DFT results

rock-salt zirconium nitride
functional: PBE
density of states N(E) averaged over approximately E_F ± 0.2 eV: 0.323 states/eV per atom
average Fermi velocity: 10.45 10⁵ m/s

WTiCSi [Pmm2]
functional: PBE
density of states N(E) averaged over approximately E_F ± 0.2 eV: 0.755 states/eV per atom
average Fermi velocity: 2.584 10⁵ m/s

B2 VRu
functional: TPSS
density of states N(E) averaged over approximately E_F ± 0.2 eV: 1.560 states/eV per atom
average Fermi velocity: 3.106 10⁵ m/s

rock-salt yttrium monoselenide [Fm-3m]
functional: PBE
density of states N(E) averaged over approximately E_F ± 0.2 eV: 0.521 states/eV per atom
average Fermi velocity: 8.116 10⁵ m/s
G_H: 31.10 GPa
isotropic Young's modulus in the Voigt–Reuss–Hill (VRH) scheme: 82.51 GPa
elastic stiffness c11: 193.5 GPa
elastic stiffness c12: 22.11 GPa

rock-salt TaC [Fm-3m]
functional: PBE
density of states N(E) averaged over approximately E_F ± 0.2 eV: 0.319 states/eV per atom
average Fermi velocity: 9.501 10⁵ m/s

4H-Ag [P63/mmc], -4.5% biaxial strain in the (0001) plane, other dimensions held
functional: PBEsol
density of states N(E) averaged over approximately E_F ± 0.2 eV: 0.261 states/eV per atom
average Fermi velocity: 14.05 10⁵ m/s
directionally averaged bare plasma frequency: 9.371 eV
intraband plasma energy for polarisation parallel to the basal plane: 9.437 eV
Drude plasma energy ħω_p along the c axis: 9.238 eV
direction-averaged resistivity scaling figure of merit (ρ_0λ): 8.009 10⁻¹⁶ Ω m²
expt.: unstrained Ag (Fm-3m): plasma energy 9.02 eV (Drude fit to optical data), plasma energy 9.17 eV (Drude fit to measured dielectric function), plasma energy 8.88 eV (Drude fit to reflectance)

orthorhombic WMoCSi [Pmm2]
functional: PBE
density of states N(E) averaged over approximately E_F ± 0.2 eV: 0.469 states/eV per atom
average Fermi velocity: 3.824 10⁵ m/s

B2 MgAg [Pm-3m], (110) in-plane biaxial strain of +1.6%
functional: PBEsol
density of states N(E) averaged over approximately E_F ± 0.2 eV: 0.282 states/eV per atom
average Fermi velocity: 12.69 10⁵ m/s
directionally averaged bare plasma frequency: 8.444 eV
direction-averaged resistivity scaling figure of merit (ρ_0λ): 9.230 10⁻¹⁶ Ω m²
⟨σ_∥⟩ (tension positive): 2.117 GPa

tetragonal Ta3NbC4 [P4/mmm]
functional: revPBE
density of states N(E) averaged over approximately E_F ± 0.2 eV: 0.308 states/eV per atom

cubic YC6 [Pm-3m]
functional: PBE
density of states N(E) averaged over approximately E_F ± 0.2 eV: 0.277 states/eV per atom

γ-titanium aluminide [P4/mmm], -1% axial strain in the [110] direction
functional: RPBE
density of states N(E) averaged over approximately E_F ± 0.2 eV: 0.912 states/eV per atom
average Fermi velocity: 3.681 10⁵ m/s
directionally averaged bare plasma frequency: 4.773 eV
direction-averaged resistivity scaling figure of merit (ρ_0λ): 9.035 10⁻¹⁶ Ω m²
E_strained − E_unstrained: 0.656 meV/atom
applied uniaxial stress (σ > 0 for tension): -1.108 GPa

cubic titanium monosilicide (TiSi) [Fm-3m]
functional: optB88-vdW
density of states N(E) averaged over approximately E_F ± 0.2 eV: 0.284 states/eV per atom
average Fermi velocity: 3.450 10⁵ m/s

OsO2 [P42/mnm], at 7.5 GPa
functional: PBE
density of states N(E) averaged over approximately E_F ± 0.2 eV: 0.466 states/eV per atom

Ti [P6/mmm]
functional: LDA
density of states N(E) averaged over approximately E_F ± 0.2 eV: 1.006 states/eV per atom
average Fermi velocity: 2.339 10⁵ m/s

tetragonal HfZrC2 [P4/mmm]
functional: r2SCAN
density of states N(E) averaged over approximately E_F ± 0.2 eV: 0.120 states/eV per atom
directionally averaged bare plasma frequency: 3.281 eV
intraband plasma energy for polarisation parallel to the basal plane: 3.256 eV
Drude plasma energy ħω_p along the c axis: 3.330 eV
direction-averaged resistivity scaling figure of merit (ρ_0λ): 31.84 10⁻¹⁶ Ω m²
(ρλ)_ab: 32.88 10⁻¹⁶ Ω m²

VNb3N4 [P-6m2], on the lattice of VW3N4
functional: PBEsol
density of states N(E) averaged over approximately E_F ± 0.2 eV: 0.128 states/eV per atom